formula	space group	case	method	result
Ag₃Cu₂Rh₄	Immm, orthorhombic	-	r2SCAN	mean atomic volume 14.5 Å3/atom
Ir8Cu	I4/mmm	(110) surface, 5.7 Å film	PET-OMAD-S (machine-learned potential)	surface energy 3.03 J/m2
Sn4S6SeTe	P3m1	Ta substituting for Sn (site 4 of 4), 1 in 16	r2SCAN+D3(BJ)	electronic density of states near the Fermi level (within about 0.4 eV) 0.166 states/eV per atom
Pb6Se5S	P-62m	-	HSE06	mean atomic volume 29.3 Å3/atom